{"formula": "Cd2SeTe", "sg": "P3m1, no. 156", "xc": "HISS+SOC", "computed minimum vertical band gap [eV]": 0.976}
{"formula": "MoGe", "sg": "Pm-3m, no. 221", "xc": "DFT (LDA)", "remark": "doubtful", "average Fermi velocity [10⁵ m/s]": 4.099}
{"formula": "InGa6P7", "sg": "R3m", "case": "+2% biaxial strain in the (0001) plane", "xc": "DFT-HSE06", "remark": "without LO-TO splitting", "highest Γ-point phonon frequency [cm⁻¹]": 390}
{"formula": "Sc2InYN4", "sg": "Cmmm, no. 65", "xc": "DFT-HSE06", "computed Eg [eV]": 1.8}